Within r2SCAN+rVV10 with HSE06 band edges, Tm on Hg's site in HgGa4As4Se (R3m) (remark: 4f levels left out) is found to have an E(+/0) - E_VBM of 0.98 eV and a donor ionization energy (+/0) of 0.00 eV.
A native La interstitial (La_i) in H-type La2Si2O7 (P-1) was studied in HSE06 hybrid DFT, where its E(3+/+) - E_VBM equals 4.69 eV and its E_CBM - E(3+/+) equals 2.19 eV.
Within r2SCAN meta-GGA, a H–N defect pair (H_i–N_O) in rocksalt MgO is found to have an E(+/0) - E_VBM of 0.17 eV and an E(0/2−) - E_VBM of 5.51 eV.
Substitutional As on the Ge site (As_Ge) in Pb3GeO5 (P21) was studied in r2SCAN with HSE06 band edges, where its E(+/−) - E_VBM equals 2.46 eV and its E_CBM - E(+/−) equals 0.85 eV.
Within DD-RSH-CAM, substitutional F on the Se site (F_Se) in In2Se3 (Cc) (Wyckoff position 4a (0.12, 0.42, 0.35)) (remark: further charges may be stable) is found to have an E(+/−) - E_VBM of 1.68 eV and an E_CBM - E(+/−) of 0.14 eV.
Ce on Si's site in beta-Si3N4 (P63/m) was studied in r2SCAN with HSE06 band edges (remark: further charges may be stable), where its E(+/0) - E_VBM equals 0.63 eV, its donor ionization energy (+/0) equals 5.14 eV, its acceptor ionization energy (0/−) equals 3.34 eV, its E_CBM - E(0/−) equals 2.43 eV, its E(−/2−) - E_VBM equals 5.72 eV and its E_CBM - E(−/2−) equals 0.05 eV.
Within r2SCAN with HSE06 band edges, an O vacancy defect (v_O) in La3YO6 (Ia-3) (remark: further charges may be stable) is found to have an E(2+/+) - E_VBM of 2.84 eV, an E_CBM - E(2+/+) of 1.69 eV, an E(+/0) - E_VBM of 3.94 eV and a donor ionization energy (+/0) of 0.58 eV.
Within r2SCAN with HSE06 band edges, an O vacancy defect (v_O) in Ca2Ta2O7 (C2/m) (lattice site 4i, frac. coords [0.43, 0, 0.71]) is found to have an E(−/2−) - E_VBM of 6.07 eV and an E_CBM - E(−/2−) of 0.18 eV.
Substitutional Cl on the O site (Cl_O) in ilmenite-type ZnSnO3 was studied in r2SCAN with HSE06 band edges, where its E(+/0) - E_VBM equals 3.34 eV and its donor ionization energy (+/0) equals 0.02 eV.
Within PBE0, an Y–C defect pair (Y_Al–C_Al) in sapphire (Al2O3) is found to have an E(2+/+) - E_VBM of 1.17 eV, an E(+/0) - E_VBM of 5.07 eV and an acceptor ionization energy (0/−) of 5.28 eV.
A vacancy–Si defect pair (v_N–Si_Al) in wurtzite AlN (P63mc) was studied in HSE06 hybrid DFT (remark: Si_Al–v_N(-4) may not be converged), where its E(3−/4−) - E_VBM equals 5.50 eV and its E_CBM - E(3−/4−) equals 0.10 eV.
A native Ge interstitial (Ge_i) in olivine Mg2GeO4 was studied in DD-RSH-CAM, where its E(2+/0) - E_VBM equals 5.87 eV and its E_CBM - E(2+/0) equals 1.75 eV.
Interstitial Cu (Cu_i) in Au2(Se2O5)(SeO3)2 (C2/c) was studied in r2SCAN with HSE06 band edges, where its E(2+/+) - E_VBM equals 0.98 eV, its E_CBM - E(2+/+) equals 2.00 eV, its E(+/0) - E_VBM equals 2.16 eV and its donor ionization energy (+/0) equals 0.82 eV.
C on Si's site next to interstitial Cu in diamond cubic Si (Fd-3m) was studied in r2SCAN meta-GGA (remark: the host may rearrange around C_Si–Cu_i(-1)), where its E(+/−) - E_VBM equals 0.71 eV.
Within r2SCAN with HSE06 band edges, substitutional Al on the Zn site (Al_Zn) in Mg2ZnP2 (P3m1) is found to have an E(+/0) - E_VBM of 1.64 eV and a donor ionization energy (+/0) of 0.01 eV.
Substitutional F on the Te site (F_Te) in AgCuCdSiTe4 (I-4) was studied in r2SCAN+rVV10 with HSE06 band edges (remark: further charges may be stable), where its E(+/−) - E_VBM equals 1.11 eV and its E_CBM - E(+/−) equals 0.05 eV.
Within r2SCAN+rVV10 with HSE06 band edges, substitutional F on the Te site (F_Te) in Cd3BeTe4 (P-43m) is found to have an E(+/−) - E_VBM of 0.88 eV and an E_CBM - E(+/−) of 1.22 eV.
A native Te interstitial (Te_i) in BaMgTe2 (Pnma) was studied in HSE06 hybrid DFT (remark: further charges may be stable), where its E(0/2−) - E_VBM equals 1.65 eV and its E_CBM - E(0/2−) equals 0.30 eV.
In on Hg's site in cinnabar-type HgSe (P3221) was studied in r2SCAN+rVV10 with HSE06 band edges (remark: further charges may be stable), where its E(+/0) - E_VBM equals 1.41 eV and its donor ionization energy (+/0) equals 0.02 eV.
K on the Mg site (K_Mg) in K2MgH4 (I4/mmm) was studied in r2SCAN with HSE06 band edges (remark: further charges may be stable), where its E(+/−) - E_VBM equals 1.84 eV and its E_CBM - E(+/−) equals 2.67 eV.
A Li vacancy defect (v_Li) in LiTiF5 (C2/c) was studied in HSE06 hybrid DFT, where its E(+/−) - E_VBM equals 1.64 eV and its E_CBM - E(+/−) equals 4.74 eV.
Substitutional La on the Ba site (La_Ba) in BaY4Si5O17 (P21/m) was studied in HSE06 hybrid DFT, where its E(+/0) - E_VBM equals 5.85 eV, its donor ionization energy (+/0) equals 0.80 eV, its acceptor ionization energy (0/−) equals 6.59 eV and its E_CBM - E(0/−) equals 0.05 eV.
Within HSE06 hybrid DFT, Ca on Ga's site next to Ti on Ga's site in β-Ga2O3 (C2/m) is found to have an E(+/0) - E_VBM of 0.48 eV and a donor ionization energy (+/0) of 3.70 eV.
F on O's site in BaZr4(PO4)6 (R-3) (site 18f at 0.07 0.22 0.7) was studied in HSE06 hybrid DFT, where its E(+/−) - E_VBM equals 4.28 eV and its E_CBM - E(+/−) equals 2.15 eV.